Relaxed structures from a DFT study of interstitial As at the Lomer edge dislocation in Si (Fd-3m)

They can include metastable forms and reference structures, such as a clean host or a free molecule. Learned potentials proposed many of the starting structures, and made any amorphous part.

The defect in the dipole's cell (AsSi560, charge -1), relaxed in r2SCAN:
561
Lattice="19.118 -19.3038 -1.9265 19.1181 19.3038 1.9234 0 0 15.3992" pbc="T T T"
Si 19.204 -17.246 0
Si 21.22 -15.864 -0.001
Si 17.391 -15.844 0
Si 15.89 -11.691 -0.004
Si 19.629 -11.741 -0.002
Si 23.472 -11.729 -0.002
Si 12.126 -11.565 -0.003
Si 25.451 -10.364 -0.002
Si 10.196 -10.297 -0.001
Si 14.049 -10.3 -0.002
Si 17.779 -10.326 -0.003
Si 21.552 -10.344 -0.003
Si 8.281 -6.476 0
Si 12.119 -6.476 -0.001
Si 15.828 -6.314 -0.001
Si 19.532 -6.193 -0.002
Si 23.404 -6.159 -0.002
Si 31.345 -6.101 0.032
Si 27.381 -6.031 -0.015
Si 10.2 -5.24 -0.001
Si 6.501 -5.025 0
Si 13.9 -5.026 -0.001
Si 17.576 -4.815 -0.002
Si 21.392 -4.798 -0.005
Si 33.392 -4.758 0.004
Si 25.298 -4.73 -0.003
Si 29.417 -4.661 0.03
Si 9.005 -1.246 -0.001
Si 11.385 -1.247 0
Si 5.421 -0.763 0.001
Si 14.963 -0.763 -0.001
Si 1.556 -0.706 0.002
Si 18.819 -0.701 0.001
Si 35.926 -0.662 0.001
Si 22.67 -0.644 0.006
Si 31.985 -0.573 -0.019
Si 26.43 -0.396 0.068
Si 18.851 -18.592 1.923
Si 17.581 -14.488 1.924
Si 21.398 -14.493 1.924
Si 19.531 -13.107 1.923
Si 23.398 -13.132 1.923
Si 15.82 -13.003 1.922
Si 10.199 -9.016 1.923
Si 14.051 -9.016 1.924
Si 17.783 -8.989 1.923
Si 21.554 -8.953 1.922
Si 25.456 -8.925 1.921
Si 29.323 -8.923 1.923
Si 12.129 -7.751 1.924
Si 8.269 -7.75 1.925
Si 15.894 -7.627 1.924
Si 19.626 -7.563 1.922
Si 23.471 -7.564 1.922
Si 27.384 -7.472 1.917
Si 10.196 -3.994 1.924
Si 6.588 -3.723 1.925
Si 13.805 -3.725 1.924
Si 17.384 -3.459 1.923
Si 21.208 -3.43 1.922
Si 25.153 -3.33 1.918
Si 33.476 -3.345 1.92
Si 29.315 -3.093 1.879
Si 8.508 -2.479 1.924
Si 11.884 -2.48 1.925
Si 4.993 -2.097 1.925
Si 15.397 -2.097 1.923
Si 19.188 -2.048 1.923
Si 23.043 -2.008 1.918
Si 35.58 -2.02 1.922
Si 27.023 -1.863 1.882
Si 31.575 -1.9 1.912
Si 7.941 1.898 1.925
Si 12.442 1.897 1.925
Si 3.943 2.025 1.926
Si 16.435 2.027 1.926
Si 20.285 2.067 1.928
Si 34.525 2.097 1.919
Si 30.992 2.445 1.899
Si 27.599 2.486 1.914
Si 10.191 3.114 1.925
Si 6.047 3.346 1.925
Si 14.334 3.346 1.926
Si 18.274 3.444 1.926
Si 25.681 3.738 1.932
Si 32.91 3.704 1.918
Si 29.309 3.976 1.918
Si 8.26 7.488 1.925
Si 12.133 7.484 1.926
Si 16.04 7.567 1.926
Si 19.872 7.576 1.927
Si 23.611 7.628 1.924
Si 27.382 7.743 1.922
Si 10.2 8.929 1.926
Si 14.066 8.928 1.928
Si 17.953 8.964 1.927
Si 21.724 8.989 1.924
Si 25.46 9.008 1.924
Si 23.694 12.991 1.924
Si 16.147 13.121 1.934
Si 19.997 13.107 1.926
Si 18.141 14.496 1.925
Si 21.947 14.488 1.924
Si 24.02 2.179 1.975
Si 22.06 3.518 1.95
Si 19.2 -17.249 3.848
Si 21.217 -15.865 3.848
Si 17.387 -15.845 3.848
Si 15.892 -11.69 3.849
Si 19.63 -11.74 3.848
Si 23.472 -11.727 3.847
Si 12.128 -11.565 3.849
Si 25.451 -10.361 3.847
Si 10.199 -10.295 3.849
Si 14.05 -10.3 3.849
Si 17.78 -10.325 3.848
Si 21.552 -10.343 3.848
Si 8.277 -6.475 3.849
Si 12.117 -6.476 3.849
Si 15.826 -6.314 3.849
Si 19.529 -6.195 3.848
Si 23.397 -6.16 3.847
Si 27.354 -6.023 3.842
Si 31.277 -6.031 3.843
Si 10.197 -5.24 3.849
Si 6.495 -5.024 3.85
Si 13.899 -5.026 3.849
Si 17.576 -4.817 3.848
Si 21.391 -4.803 3.847
Si 25.287 -4.73 3.843
Si 33.342 -4.739 3.846
Si 29.311 -4.552 3.825
Si 9.005 -1.245 3.849
Si 11.386 -1.246 3.849
Si 5.415 -0.764 3.85
Si 14.973 -0.764 3.849
Si 18.842 -0.705 3.849
Si 22.713 -0.659 3.847
Si 35.905 -0.666 3.847
Si 26.65 -0.538 3.834
Si 31.956 -0.549 3.841
Si 7.548 0.546 3.849
Si 12.838 0.546 3.849
Si 3.607 0.67 3.85
Si 16.777 0.672 3.849
Si 20.649 0.718 3.847
Si 24.509 0.788 3.848
Si 34.094 0.764 3.844
Si 30.493 1.238 3.841
Si 28.107 1.252 3.839
Si 6.172 4.745 3.849
Si 33.011 5.009 3.843
Si 29.314 5.227 3.842
Si 8.232 6.041 3.85
Si 27.396 6.47 3.848
Si 31.232 6.465 3.847
Si 21.73 10.323 3.849
Si 25.464 10.292 3.849
Si 23.622 11.68 3.849
Si 22.126 15.845 3.849
Si 18.303 15.87 3.849
Si 20.318 17.253 3.848
Si 1.544 -0.708 3.85
Si 10.192 4.576 3.85
Si 14.213 4.743 3.851
Si 18.103 4.813 3.852
Si 21.895 4.855 3.869
Si 25.601 5.036 3.853
Si 12.154 6.038 3.851
Si 16.106 6.168 3.852
Si 19.953 6.222 3.859
Si 23.672 6.321 3.853
Si 14.084 10.344 3.867
Si 17.964 10.35 3.853
Si 16.053 11.727 3.857
Si 19.888 11.743 3.851
Si 12.173 11.784 3.873
Si 18.851 -18.593 5.773
Si 17.581 -14.488 5.772
Si 21.398 -14.493 5.772
Si 19.531 -13.108 5.772
Si 23.398 -13.131 5.772
Si 15.821 -13.003 5.775
Si 10.197 -9.016 5.775
Si 14.051 -9.016 5.774
Si 17.782 -8.989 5.774
Si 21.553 -8.952 5.773
Si 25.452 -8.924 5.772
Si 29.313 -8.917 5.772
Si 12.128 -7.75 5.774
Si 8.267 -7.749 5.775
Si 15.893 -7.627 5.774
Si 19.625 -7.564 5.773
Si 23.469 -7.562 5.773
Si 27.377 -7.469 5.772
Si 10.196 -3.994 5.774
Si 6.586 -3.722 5.774
Si 13.806 -3.724 5.774
Si 17.387 -3.459 5.773
Si 21.213 -3.431 5.773
Si 25.161 -3.335 5.772
Si 33.464 -3.342 5.772
Si 29.31 -3.109 5.773
Si 8.508 -2.478 5.774
Si 11.884 -2.48 5.774
Si 4.99 -2.098 5.774
Si 15.4 -2.098 5.773
Si 19.194 -2.05 5.773
Si 23.052 -2.012 5.773
Si 35.571 -2.019 5.772
Si 27.048 -1.879 5.773
Si 31.567 -1.894 5.772
Si 7.94 1.897 5.774
Si 12.445 1.896 5.774
Si 3.94 2.024 5.774
Si 16.444 2.024 5.773
Si 20.302 2.059 5.772
Si 24.089 2.114 5.773
Si 34.519 2.095 5.772
Si 27.616 2.475 5.772
Si 30.993 2.464 5.773
Si 10.192 3.112 5.774
Si 6.045 3.345 5.774
Si 14.338 3.344 5.774
Si 18.287 3.438 5.772
Si 22.102 3.477 5.773
Si 25.697 3.727 5.772
Si 32.915 3.712 5.772
Si 29.309 3.987 5.772
Si 8.259 7.49 5.775
Si 12.13 7.486 5.776
Si 16.041 7.564 5.781
Si 19.863 7.588 5.776
Si 23.611 7.635 5.774
Si 27.388 7.744 5.773
Si 10.195 8.933 5.775
Si 14.068 8.921 5.786
Si 17.947 8.969 5.778
Si 21.722 8.992 5.774
Si 25.463 9.009 5.773
Si 23.686 12.994 5.773
Si 16.115 13.139 5.775
Si 19.981 13.112 5.774
Si 18.117 14.499 5.774
Si 21.934 14.488 5.773
Si 19.204 -17.247 7.696
Si 21.22 -15.864 7.696
Si 17.391 -15.844 7.696
Si 15.889 -11.692 7.701
Si 19.629 -11.741 7.698
Si 23.472 -11.728 7.697
Si 12.126 -11.566 7.7
Si 25.451 -10.361 7.697
Si 10.196 -10.298 7.699
Si 14.049 -10.301 7.699
Si 17.779 -10.327 7.7
Si 21.551 -10.344 7.697
Si 8.277 -6.474 7.699
Si 12.117 -6.475 7.699
Si 15.827 -6.313 7.698
Si 19.53 -6.194 7.698
Si 23.397 -6.16 7.698
Si 27.354 -6.023 7.702
Si 31.277 -6.031 7.702
Si 10.197 -5.24 7.699
Si 6.495 -5.024 7.699
Si 13.899 -5.026 7.699
Si 17.576 -4.816 7.698
Si 21.392 -4.802 7.699
Si 25.287 -4.73 7.701
Si 33.342 -4.739 7.699
Si 29.311 -4.552 7.72
Si 9.005 -1.245 7.698
Si 11.386 -1.246 7.699
Si 5.415 -0.764 7.699
Si 14.973 -0.764 7.698
Si 1.544 -0.708 7.699
Si 18.842 -0.705 7.698
Si 22.713 -0.659 7.699
Si 35.905 -0.666 7.697
Si 26.65 -0.538 7.712
Si 31.956 -0.549 7.703
Si 7.548 0.546 7.699
Si 12.838 0.546 7.698
Si 3.607 0.669 7.699
Si 16.777 0.671 7.698
Si 20.649 0.718 7.698
Si 24.509 0.788 7.698
Si 34.094 0.764 7.699
Si 30.493 1.238 7.704
Si 28.107 1.251 7.705
Si 10.192 4.574 7.698
Si 6.171 4.744 7.698
Si 14.213 4.742 7.698
Si 18.108 4.806 7.696
Si 21.897 4.853 7.678
Si 25.602 5.035 7.692
Si 33.011 5.009 7.701
Si 29.314 5.227 7.703
Si 8.232 6.04 7.698
Si 12.152 6.037 7.698
Si 16.113 6.157 7.698
Si 19.955 6.218 7.688
Si 23.674 6.319 7.693
Si 27.396 6.469 7.697
Si 31.232 6.464 7.697
Si 21.724 10.326 7.699
Si 25.461 10.293 7.698
Si 14.058 10.372 7.699
Si 17.953 10.357 7.7
Si 16.037 11.74 7.7
Si 19.881 11.746 7.699
Si 23.618 11.681 7.698
Si 12.133 11.831 7.699
Si 22.121 15.845 7.698
Si 18.294 15.87 7.698
Si 20.312 17.252 7.698
Si 18.863 -18.591 9.62
Si 17.579 -14.49 9.623
Si 21.397 -14.494 9.622
Si 19.53 -13.109 9.623
Si 23.397 -13.132 9.622
Si 15.816 -13.008 9.626
Si 10.198 -9.017 9.624
Si 14.051 -9.016 9.623
Si 17.783 -8.988 9.623
Si 21.554 -8.953 9.622
Si 25.456 -8.926 9.623
Si 29.323 -8.923 9.621
Si 8.268 -7.751 9.623
Si 12.128 -7.751 9.623
Si 15.893 -7.627 9.623
Si 19.626 -7.563 9.623
Si 23.471 -7.564 9.623
Si 27.384 -7.472 9.628
Si 10.196 -3.994 9.624
Si 6.588 -3.723 9.623
Si 13.805 -3.724 9.623
Si 17.384 -3.459 9.623
Si 21.208 -3.429 9.623
Si 25.153 -3.329 9.626
Si 33.476 -3.345 9.624
Si 8.508 -2.479 9.623
Si 11.884 -2.48 9.623
Si 4.993 -2.097 9.624
Si 15.397 -2.097 9.623
Si 19.189 -2.047 9.624
Si 23.043 -2.008 9.627
Si 35.58 -2.02 9.622
Si 31.575 -1.9 9.632
Si 7.941 1.897 9.623
Si 12.442 1.896 9.623
Si 3.943 2.025 9.623
Si 16.436 2.026 9.621
Si 20.287 2.065 9.62
Si 34.525 2.097 9.624
Si 24.02 2.179 9.571
Si 30.993 2.445 9.646
Si 27.599 2.485 9.63
Si 10.191 3.113 9.623
Si 6.047 3.346 9.623
Si 14.334 3.345 9.622
Si 18.277 3.44 9.623
Si 22.06 3.517 9.597
Si 25.681 3.737 9.614
Si 32.91 3.704 9.626
Si 29.309 3.976 9.627
Si 8.259 7.489 9.623
Si 12.131 7.485 9.621
Si 16.043 7.562 9.615
Si 19.873 7.573 9.618
Si 23.612 7.627 9.62
Si 27.382 7.742 9.623
Si 10.196 8.932 9.622
Si 14.069 8.92 9.611
Si 17.955 8.96 9.618
Si 21.724 8.987 9.62
Si 25.46 9.007 9.621
Si 23.686 12.993 9.622
Si 16.115 13.139 9.624
Si 19.981 13.112 9.623
Si 18.117 14.499 9.623
Si 21.934 14.488 9.623
Si 29.315 -3.094 9.667
Si 27.024 -1.863 9.665
Si 19.201 -17.248 11.548
Si 21.218 -15.865 11.547
Si 17.386 -15.846 11.548
Si 15.891 -11.69 11.548
Si 19.629 -11.741 11.548
Si 23.472 -11.729 11.547
Si 12.126 -11.565 11.548
Si 25.452 -10.364 11.546
Si 10.195 -10.298 11.548
Si 14.048 -10.3 11.548
Si 17.78 -10.325 11.548
Si 21.552 -10.344 11.547
Si 8.281 -6.476 11.548
Si 12.119 -6.476 11.548
Si 15.828 -6.313 11.547
Si 19.532 -6.193 11.547
Si 23.404 -6.16 11.547
Si 31.346 -6.103 11.512
Si 10.2 -5.241 11.548
Si 6.5 -5.025 11.548
Si 13.9 -5.026 11.548
Si 17.576 -4.815 11.548
Si 33.393 -4.76 11.54
Si 25.299 -4.731 11.547
Si 29.418 -4.662 11.516
Si 9.005 -1.245 11.548
Si 11.385 -1.247 11.548
Si 5.421 -0.763 11.548
Si 14.963 -0.763 11.547
Si 1.556 -0.706 11.547
Si 18.819 -0.701 11.545
Si 35.926 -0.662 11.542
Si 22.67 -0.645 11.541
Si 26.43 -0.396 11.478
Si 7.552 0.547 11.548
Si 12.833 0.547 11.548
Si 3.614 0.671 11.548
Si 16.764 0.675 11.546
Si 20.622 0.722 11.547
Si 34.103 0.761 11.545
Si 24.385 0.892 11.486
Si 28.073 1.228 11.546
Si 10.192 4.575 11.547
Si 6.171 4.744 11.548
Si 14.212 4.743 11.547
Si 18.102 4.812 11.546
Si 21.901 4.845 11.542
Si 25.597 5.027 11.547
Si 29.308 5.227 11.548
Si 8.232 6.041 11.548
Si 12.154 6.038 11.547
Si 16.106 6.168 11.545
Si 19.957 6.214 11.545
Si 23.672 6.317 11.546
Si 27.389 6.466 11.547
Si 31.229 6.462 11.548
Si 14.084 10.342 11.53
Si 17.967 10.344 11.542
Si 21.73 10.32 11.545
Si 25.463 10.29 11.547
Si 16.055 11.724 11.539
Si 19.889 11.741 11.545
Si 23.621 11.679 11.546
Si 12.174 11.783 11.524
Si 22.126 15.845 11.547
Si 18.303 15.87 11.548
Si 20.318 17.252 11.547
Si 27.381 -6.031 11.559
Si 21.392 -4.798 11.55
Si 31.984 -0.573 11.563
Si 30.464 1.18 11.554
Si 33.005 5.003 11.553
Si 18.863 -18.591 13.475
Si 17.579 -14.489 13.472
Si 21.397 -14.494 13.472
Si 19.53 -13.109 13.472
Si 23.397 -13.132 13.472
Si 15.816 -13.008 13.47
Si 10.198 -9.017 13.473
Si 14.052 -9.015 13.473
Si 17.784 -8.987 13.473
Si 21.555 -8.952 13.472
Si 25.455 -8.929 13.472
Si 29.326 -8.928 13.472
Si 8.268 -7.75 13.474
Si 12.129 -7.751 13.473
Si 15.894 -7.626 13.473
Si 19.627 -7.562 13.472
Si 23.474 -7.563 13.472
Si 27.388 -7.487 13.472
Si 10.199 -3.996 13.473
Si 6.599 -3.726 13.474
Si 13.8 -3.725 13.473
Si 17.367 -3.46 13.473
Si 21.164 -3.423 13.472
Si 25.037 -3.35 13.472
Si 29.854 -3.388 13.472
Si 33.692 -3.387 13.471
Si 8.514 -2.479 13.473
Si 11.883 -2.479 13.474
Si 5.013 -2.097 13.474
Si 15.387 -2.096 13.473
Si 19.161 -2.043 13.473
Si 22.984 -2.001 13.473
Si 31.846 -2 13.472
Si 35.696 -2.025 13.471
Si 26.546 -1.591 13.472
As 28.834 -1.37 13.464
Si 7.941 1.898 13.473
Si 12.441 1.897 13.473
Si 3.943 2.025 13.474
Si 16.434 2.028 13.473
Si 20.283 2.068 13.473
Si 34.521 2.092 13.471
Si 24.034 2.154 13.473
Si 30.965 2.433 13.472
Si 27.601 2.475 13.472
Si 10.191 3.114 13.473
Si 6.046 3.346 13.473
Si 14.333 3.346 13.473
Si 18.273 3.444 13.473
Si 22.071 3.502 13.473
Si 25.682 3.725 13.472
Si 32.893 3.687 13.472
Si 29.3 3.979 13.472
Si 8.261 7.488 13.473
Si 12.133 7.484 13.472
Si 16.04 7.567 13.472
Si 19.872 7.574 13.472
Si 23.61 7.627 13.472
Si 27.381 7.741 13.472
Si 10.2 8.929 13.472
Si 14.066 8.927 13.47
Si 17.954 8.962 13.472
Si 21.723 8.988 13.472
Si 25.459 9.007 13.472
Si 23.693 12.99 13.471
Si 16.148 13.119 13.462
Si 19.997 13.105 13.47
Si 18.142 14.495 13.471
Si 21.947 14.487 13.472
Si 7.552 0.547 15.399
Si 12.833 0.547 15.399
Si 3.615 0.671 15.4
Si 16.764 0.675 15.399
Si 20.621 0.723 15.399
Si 34.104 0.76 15.398
Si 28.073 1.228 15.397
Si 30.464 1.179 15.39
Si 10.192 4.576 15.399
Si 6.172 4.744 15.398
Si 14.212 4.743 15.399
Si 18.102 4.813 15.399
Si 21.901 4.845 15.404
Si 25.597 5.027 15.398
Si 33.005 5.003 15.391
Si 29.308 5.227 15.396
Si 8.232 6.04 15.399
Si 12.154 6.038 15.399
Si 16.106 6.169 15.399
Si 19.957 6.215 15.401
Si 23.672 6.317 15.398
Si 27.389 6.466 15.397
Si 31.229 6.462 15.396
Si 17.964 10.349 15.399
Si 21.729 10.322 15.398
Si 25.462 10.291 15.397
Si 14.076 10.356 15.398
Si 16.052 11.732 15.398
Si 19.888 11.743 15.398
Si 23.621 11.68 15.397
Si 12.16 11.801 15.398
Si 22.16 15.841 15.398
Si 18.383 15.858 15.398
Si 20.365 17.251 15.397
Si 24.385 0.891 15.459
